First-principles data

Within DD-RSH-CAM, an Au dopant on an As site in alpha-As₂Te₃ (4i site, CN = 6 (Te), mean d = 2.87 Å) (remark: this charge state isn't settled) is found to have a shortest Au–Te separation, defect charge +2 of 2.65 angstrom, a displacement of Au from the lattice site in charge state +2 of 0.26 angstrom, a shortest Au–Te separation, defect charge -2 of 2.63 angstrom and a displacement of Au from the lattice site in charge state -2 of 1.39 angstrom.